LaY2Ru2 (P4/mbm) | r2SCAN | volumetric mass density: 7.50 g/cm^3